[ωB97X-D3(BJ)] activated complex in the gas-phase addition reaction between RuO4 and SiH2Cl2 that gives RuO3(SiH2ClO)Cl, singlet reaction channel: imaginary frequency magnitude = 156 cm-1, Hirshfeld fragment charge (first reactant) = 0.19 e
[LAK on r2SCAN geometries] amorphous oxide of Ga and Zn in the atomic ratio 5:1, Ga atom (neighbours O at 1.79, 1.79 and 1.83 Å; nearest metal Ga at 2.73 Å; 1.98 Å from the defect) at an O vacancy holding one H (charge 0; as H on metal; the missing O was bonded to 2 Ga and 1 Zn; nearest metals Ga at 1.8 Å, Ga at 2.0 Å, Zn at 2.4 Å, Ga at 3.1 Å and Ga at 3.1 Å) (remark: a learned potential made the glass; this form is never the stable one in HSE06): integrated s spin density within the atom's PAW sphere = 0.028 electrons, on-site p spin magnetisation within the PAW radius = 0.076 electrons, spin-up minus spin-down d occupation in the atom's PAW sphere = 0.020 electrons
[r2SCAN+rVV10] single Al atom on freestanding h-BN monolayer with a 21.8° tilt grain boundary of pentagon-heptagon (5-7) pairs containing N-N bonds, at the global energy minimum: atom height above the monolayer mid-plane = 1.75 Å, Bader charge on the Al atom = 1.67 e, Hirshfeld moment on Al = 0.79 Bohr magnetons, total magnetic moment = 1 Bohr magnetons, shortest Al–N interatomic distance = 1.79 Å
[ωB97M-V//r2SCAN+rVV10] bare (001) surface of monoclinic HfO2, etch step Cl2(g) → Cl (on 1 Hf and 1 O) + Cl (on 2 Hf) (Cl2 breaking its Cl-Cl bond), A = 1.06 nm² per surface cell (remark: not checked against measurements; the surface is metastable, as it has a lower form): binding energy of the reactant on the surface before reaction (negative if bound) = -0.50 eV, energy of reaction, separated reactants to product = -1.87 eV
[BEEF-vdW on rev-vdW-DF2 geometries] clean Ag(111) single-crystal surface, ordered monolayer of the thiol C2H6S (R-SH → RS* + ½ H2, R = ethyl), areal density 5.56 nm⁻², 2-molecule supercell (remark: not checked against measurements; without the metal adatoms that real thiolates bind): energy change per molecule on reaction of the gas with the uncoated surface (negative if energy is released) = -0.30 eV
[r2SCAN with semicore states] amorphous InGaZnO4 (cooled at 270 K/ps), In atom (bonded to 5 O at 2.06 to 2.23 Å), defect-free, quenched sample 5 (remark: such values missed their lab check, which had only other elements; a learned potential made the glass): ¹¹⁵In quadrupolar coupling constant C_Q = 406 MHz
[B2GP-PLYP-D3(BJ)//ωB97X-D3(BJ)] gas-phase dissociative electron attachment e⁻ + CoMe(CO)4 → CoMe(CO)3⁻ + CO (remark: not checked against measurements; the double hybrid and the other functionals disagree; spin-contaminated): Eth (thermochemical, 0 K) = 1.38 eV
[a mean-field microkinetic model on r2SCAN+rVV10//rev-vdW-DF2 (worse than guessing on published processes)] thermal ALD of TiAl on Al-terminated γ-TiAl(110) from Ti(C6H6)2, then Al(CH3CH(CH2)CH3)3, doses: 10 Pa for 2 s then 100 Pa for 10 s, with 5 s purges (remark: this model missed its lab check; the model has no sink for the precursor's carbon, so any that stays limits growth; saturation is unsure, as dense layers rebuild the surface; the slab's lower magnetic state isn't used; no growth of TiAl, with solid C favoured; that may be false, as this functional puts deposition too far uphill): net Al deposition per ALD cycle at 400 °C = 0.00 atoms/nm², net Ti deposition per ALD cycle at 400 °C = 0.00 atoms/nm²
[scalar-relativistic CCSD(T)] an isolated pair of neutral F and Ne atoms, lowest electronic state found, relative to the separate atoms (remark: not checked against measurements): interatomic potential at 0.7 Å = 74.23 eV, interatomic potential at 0.8 Å = 45.37 eV, interatomic potential at 0.9 Å = 30.14 eV, interatomic potential at 1 Å = 21.97 eV, interatomic potential at 1.1 Å = 15.54 eV, interatomic potential at 1.2 Å = 9.772 eV
[RPBE-D3//r2SCAN+rVV10] SiMe3Cl adsorbed on fluorinated β-Ga2O3(010), with 2.9 terminal F and 8.7 bridging F per nm², coverage 0.73 per nm², reacted: split into SiC3H9 (on F) and Cl (on Ga), 1 Si-Cl bond opened (remark: not checked against measurements; the surface is metastable, as it has a lower form; other products may be lower): ΔE_ads, reactive, from the gas phase (exothermic < 0) = -1.46 eV
[r2SCAN] ordered Hf0.5Zr0.5O2 (space group Cmmm), Fe_Hf defect: m_loc(Fe), q = 0, PAW-sphere projection = 3.48 Bohr magnetons, m_loc(Fe), q = -1, PAW-sphere projection = 4.16 Bohr magnetons, m_loc(Fe), q = -2, PAW-sphere projection = 3.65 Bohr magnetons, m_loc(Fe), q = -3, PAW-sphere projection = 3.40 Bohr magnetons
[RPBE] AuAl (space group P21/m), interstitial Al, cell with β = 92° (remark: not checked against measurements): effective defect formation energy in the stoichiometric compound at 300 °C = 1.71 eV